DFT results

When a neutral indium vacancy (next to 2 Ag, 6 In and 3 Ni) in NiAg3In6 (space group P3m1) (30-atom cell, chemical potentials of the pure elements) is calculated with MACE-MPA-0 (machine-learned potential), the E_form is 0.2 eV.
When a neutral vanadium vacancy in VMo6 (space group R-3m) (28-atom supercell, Mo-rich conditions) is calculated with MACE-MPA-0 (machine-learned potential), the E_form is 3.0 eV.
We ran PET-MAD-S 1.6 (machine-learned potential) on neutral antisite niobium on the rhodium sublattice in Nb2RhAu2 (space group Immm) (35-atom cell, chemical potentials of the pure elements) and found that its E_form is 1.3 eV.
When a neutral Nb vacancy in ScSi2NbO8 (space group I-4) (48-atom cell, from the pure elements) is calculated with SevenNet-0 (machine-learned potential), the E_form is 15.4 eV.